Simulation summary

Sc3AlO6 (R3) was studied in r2SCAN meta-GGA, where its energy of formation equals -3.7 eV/atom.